Simulation summary

transition-state theory on rev-vdW-DF2//r²SCAN+rVV10 run on amorphous SiO2 with 4.1 OH per nm², reaction O-H* + SiMe2(nBu)(NMe2) → O-SiMe2(nBu)* + HNMe2 (SiMe2(nBu)(NMe2) = butyl(dimethylamino)dimethylsilane), 1.45 nm² cell, gas at 10 Pa (remark: this method missed its lab check on sticking probabilities; one patch of a glass that a learned potential made; the slab has a lower form; with estimated vibrations) finished: log10 of the net rate per site in s⁻¹, ignoring competing reactions (150 °C) = 1.2, log10 of the net rate per site in s⁻¹, ignoring competing reactions (250 °C) = 0.3, log10 of the net rate per site in s⁻¹, ignoring competing reactions (350 °C) = -0.4, log10 of the net rate per site in s⁻¹, ignoring competing reactions (450 °C) = -0.8